DFT results

Pd3RhSb2 (Ibam); r2SCAN meta-GGA; D(EF) with spin-orbit interaction 0.43 per eV per atom
Sr2Au4Ge3Bi (P-4m2); r2SCAN meta-GGA; D(EF) with spin-orbit interaction 0.40 per eV per atom
Al2Au8Mg (P-1); r2SCAN meta-GGA; D(EF) with spin-orbit interaction 0.22 per eV per atom
RuMn4Ta (F-43m); r2SCAN meta-GGA; D(EF) with spin-orbit interaction 0.65 per eV per atom; SOC-corrected cohesive energy 4.42 eV/atom